DFT results

Compound; Space group; System; Theory; Theoretical band gap [eV]
Ti3RhCo5Ir3; P2/m; -; hybrid DFT (HSE06); 0.0
Y4Sc3(101); I4/mmm; 10.2 Å film; vdW-DF; 0.0